Computed values

Task: estimate the B3LYP-D4/C-PCM with no outer waters result for [Ce(C₂O₄)₂(H₂O)₅] in aqueous solution (capped square antiprismatic, singlet, ligand bound by 4 carboxyl O; ligand, in any protonation state: oxalate).
Answer: Ce–O(carboxy) bond length, shortest 2.314 Å, longest Ce–O coordination bond length to a carboxyl donor atom 2.338 Å, shortest Ce–O(aqua) bond length 2.531 Å and longest Ce–water bond distance 2.575 Å

Q: What does B3LYP-D4/C-PCM with no outer waters give for aqueous [Ce(C7H3NO4)(H2O)6]⁺ (capped square antiprismatic, doublet, ligand bound by 2 carboxyl O and 1 ring N; ligand, in any protonation state: dipicolinate)?
A: The Ce–O(carboxy) bond length, shortest is 2.461 Å, the longest Ce–O coordination bond length to a carboxyl donor atom is 2.476 Å, the Ce–N(ring) distance is 2.611 Å, the shortest Ce–O(aqua) bond length is 2.613 Å and the longest Ce–water bond distance is 2.651 Å.